DFT results

Ge3Si8Sn (#156), under uniaxial strain of -2% in the [0001] direction
functional: DFT-PBE
mean atomic volume: 22.0 A^3/atom

Al8TaTi3 (#44)
functional: EAM (force field)
bulk modulus B0: 63 GPa